Compound; Space group; Case; experiment; Functional; Remark; Result
antifluorite dimagnesium stannide(111) slab; -; 7.8 Å film; -; PBEsol+D3(BJ); doubtful: it includes the strain energy of another functional's geometry; surface energy per unit area 0.74 J/m²
Zr₄CuHg; P4/mmm, tetragonal; -; -; PBE; -; volume 21.0 Å³/atom
Zn₂GeSiN₄; Pc, monoclinic; Al atom occupying a Zn lattice site (Al_{Zn}) (site 2 of 2), 12.5% Al; -; PBEsol; -; "unit-cell parameter a 5.131 Å; cell parameter along the b axis 5.366 Å; lattice constant c 8.133 Å; ⟨dNN⟩ (dopant site, 4-fold coordination) 1.929 Å; lattice volume change on a per-atom basis 0.813 %"
B₂NP; P3m1, trigonal; neutral antisite P on the B sublattice (P_{B}) (4-fold site), 36-atom cell, from the pure elements; -; PBE; -; defect formation enthalpy ΔHf 5.40 eV
WPt(001) slab; Pmma, orthorhombic; 10.0 Å film; -; PBE; -; surface energy per unit area 2.21 J/m²
Mo₃Al₅; Pmmm, orthorhombic; Nb atom occupying a Mo lattice site (Nb_{Mo}) (next to 8 Al and 4 Mo), 16.7% Nb; -; PBE; -; density of electronic states g(E) within roughly 0.4 eV on either side of the Fermi level 0.619 states/eV per atom
Pb3S2Se; I4/mmm; -; -; PBEsol; -; volume 26.7 Å³/atom
Ni3Pb2S2; R-3m; As substituting for Pb (8-fold site), 1 in 8; -; PBEsol; -; energy of substitution 0.52 eV
Al₃BP₄(010) slab; Cm, monoclinic; 7.4 Å film; -; PBE0@PBE; -; ionization energy 6.36 eV
TaWSSe₃; P3m1, trigonal; -; -; PBE+D3(BJ); doubtful; density of electronic states g(E) within roughly 0.4 eV on either side of the Fermi level 0.351 states/eV per atom
Mg₄SnSiO₈; F4̄3m, cubic; -; -; r²SCAN; -; "average high-frequency dielectric constant 3.164; directionally averaged long-wavelength refractive index 1.779; refractive index difference ne − no 0.000"
rock-salt hafnium(III) nitride; Fm3̄m, cubic; -; formation enthalpy -369.2 kJ/mol (298.15 K); PBE; doubtful: it includes the strain energy of another functional's geometry; E_form -1.71 eV/atom